When SiH$_3$SiH$_2$ on Ru(0001) with 11.8 preadsorbed F atoms per nm² (in-plane cell area 1.02 nm²) is calculated with rev-vdW-DF2 (remark: an adsorbed state may be short-lived), the smallest bond length between Si of the adsorbate and Ru of the surface is 2.40 Å, the smallest bond length between H of the adsorbate and Ru of the surface is 1.76 Å, the max. Si-H bond length (adsorbate) is 1.67 Å and the length of the Si–Si bond in the adsorbed state is 2.36 Å.